full-Heusler FeCo2Si | DFT (LDA) (remark: doubtful) | density of states within about 0.2 eV of the Fermi level: 1.164 states/eV per atom | spin polarisation near the Fermi level: -64.55 %
D022 Al3Zr in I4/mmm, No. 139 | DFT (LDA) | density of states within about 0.2 eV of the Fermi level: 0.351 states/eV per atom | mean Fermi velocity: 5.835 10⁵ m/s
Ge2BC2 in I4/mmm, No. 139 | DFT (r2SCAN) | density of states within about 0.2 eV of the Fermi level: 0.149 states/eV per atom
Cu2NiCo2 in P3m1, No. 156 | WC (remark: doubtful) | density of states within about 0.2 eV of the Fermi level: 1.405 states/eV per atom | spin polarisation near the Fermi level: 16.76 % | largest spin moment on one atom: 1.663 μB
WCuS3Se in P3m1, No. 156, under 3 GPa | DFT (LDA) | density of states within about 0.2 eV of the Fermi level: 0.618 states/eV per atom
HgGeSb2 in R3m, No. 160, -0.8% axial strain in the [0001] direction | DFT (PBEsol) | density of states within about 0.2 eV of the Fermi level: 0.322 states/eV per atom | energy relative to the unstrained cell: 0.253 meV/atom | uniaxial stress, positive in tension: -0.386 GPa
CoFeB2 in Pmn2_1, No. 31, biaxial ε∥ = +1.5%, (001) plane | DFT (PBE) | density of states within about 0.2 eV of the Fermi level: 0.599 states/eV per atom | spin polarisation near the Fermi level: -66.05 % | largest spin moment on one atom: 1.291 μB | energy relative to the unstrained cell: 5.160 meV/atom | mean in-plane stress, positive in tension: 7.036 GPa
GaAuScHf in F-43m, No. 216 | DFT (PBEsol) | density of states within about 0.2 eV of the Fermi level: 1.254 states/eV per atom | mean Fermi velocity: 2.085 10⁵ m/s
TaZr3C2Ge2 in Cmm2 | DFT (r2SCAN) | density of states within about 0.2 eV of the Fermi level: 0.449 states/eV per atom
Ga5PAs2Sb2 in R3m, No. 160, under 6 GPa | DFT (PBEsol) (remark: doubtful) | density of states within about 0.2 eV of the Fermi level: 0.026 states/eV per atom
Hf4CN2 in I4/mmm, No. 139 | DFT (LDA) | density of states within about 0.2 eV of the Fermi level: 0.466 states/eV per atom
NbWSe3S, sheet | DFT (PBE) | density of states within about 0.2 eV of the Fermi level: 0.628 states/eV per atom
TiWAlC in P-6m2, at 8 GPa | DFT (PBEsol) | density of states within about 0.2 eV of the Fermi level: 0.529 states/eV per atom
SnNiIn2 in P3m1, No. 156, under 2 GPa | DFT (PBE) | density of states within about 0.2 eV of the Fermi level: 0.522 states/eV per atom
GaAuSTe in R3m, No. 160 | PBE+D3(BJ) | density of states within about 0.2 eV of the Fermi level: 0.125 states/eV per atom
ordered W0.8Mo0.2 in C2/m, No. 12, biaxial ε∥ = +0.8%, (100) plane | DFT (PBE) | density of states within about 0.2 eV of the Fermi level: 0.493 states/eV per atom | energy relative to the unstrained cell: 3.320 meV/atom | mean in-plane stress, positive in tension: 4.124 GPa
InVP2I2 in P-6m2 | DFT (LDA) | density of states within about 0.2 eV of the Fermi level: 0.470 states/eV per atom
CsTiICl2 in P4/mmm, -2.25% uniaxial strain along [100], other dimensions held | DFT (PBEsol) | density of states within about 0.2 eV of the Fermi level: 0.706 states/eV per atom | spin polarisation near the Fermi level: 99.97 % | largest spin moment on one atom: 1.547 μB | energy relative to the unstrained cell: 2.856 meV/atom | uniaxial stress, positive in tension: -1.407 GPa
TaInAs2O in C2/m, No. 12, under 12 GPa | DFT (PBEsol) (remark: doubtful) | density of states within about 0.2 eV of the Fermi level: 0.075 states/eV per atom
CuInBi in I4mm | rev-vdW-DF2 | density of states within about 0.2 eV of the Fermi level: 0.423 states/eV per atom
Li2GeWSe6 in R3, No. 146, cell parameters taken from Li2GeWS6 | DFT (PBEsol) | density of states within about 0.2 eV of the Fermi level: 0.280 states/eV per atom
Hf2CN in R-3m, No. 166, +0.5% axial strain in the [100] direction | DFT (PBE) | density of states within about 0.2 eV of the Fermi level: 0.226 states/eV per atom | mean Fermi velocity: 8.837 10⁵ m/s | energy relative to the unstrained cell: 0.395 meV/atom | uniaxial stress, positive in tension: 2.158 GPa
Ti2ZrN3 in I4/mmm, No. 139, biaxial ε∥ = -1%, (001) plane | DFT (PBE) | density of states within about 0.2 eV of the Fermi level: 0.385 states/eV per atom | energy relative to the unstrained cell: 4.153 meV/atom | mean in-plane stress, positive in tension: -6.549 GPa
TaGe in P6_3/mmc, No. 194, pressure 4 GPa, wurtzite (B4) input structure | DFT (r2SCAN) | density of states within about 0.2 eV of the Fermi level: 0.729 states/eV per atom | mean Fermi velocity: 4.522 10⁵ m/s
WTiGe in P-62m, No. 189, under 3 GPa | SCAN | density of states within about 0.2 eV of the Fermi level: 0.778 states/eV per atom
ZrOTe in I-4m2 | r2SCAN+rVV10 (remark: doubtful) | density of states within about 0.2 eV of the Fermi level: 0.121 states/eV per atom
Ru7Ir3 in P-6m2 | DFT (PBE) | density of states within about 0.2 eV of the Fermi level: 0.846 states/eV per atom
SnVS4 in P3m1, No. 156, cell parameters taken from VSnSe4 | PBE+D3(BJ) | density of states within about 0.2 eV of the Fermi level: 0.572 states/eV per atom | spin polarisation near the Fermi level: 93.06 % | largest spin moment on one atom: 1.157 μB
Mo3ZrC2N2 in P-3m1, No. 164, biaxial ε∥ = +2%, (11-20) plane | DFT (LDA) | density of states within about 0.2 eV of the Fermi level: 0.378 states/eV per atom
Hf2TiNbN4 in R3m, -1% biaxial strain in the (0001) plane | DFT (PBE) | density of states within about 0.2 eV of the Fermi level: 0.350 states/eV per atom
V2Hf2Si3Ge in Pm, No. 6, biaxial ε∥ = +1.6%, (001) plane | DFT (PBE) | density of states within about 0.2 eV of the Fermi level: 0.611 states/eV per atom | energy relative to the unstrained cell: 5.781 meV/atom | mean in-plane stress, positive in tension: 3.524 GPa
BiNbCl in R3m, No. 160 | DFT (LDA) (remark: doubtful) | density of states within about 0.2 eV of the Fermi level: 0.502 states/eV per atom